Computed values

Calculations on the reaction SiH3Cl(g) → SiH2Cl* + H* (dissociative adsorption) at neighbouring atoms of two dimers in one row (bare Si and bare Si) on 2×1-reconstructed clean Si(001) (periodic surface cell, 2.36 nm²) with transition-state theory on HSE06-D3(BJ)//r²SCAN+rVV10 (remark: r2SCAN+rVV10 missed its lab check on barriers; the path was followed in a higher electronic state) yield a log10 of the rate constant in s⁻¹ from the adsorbed state at 800 °C of 10.9 and a log10 of the rate constant in s⁻¹ from the adsorbed state at 1000 °C of 11.1.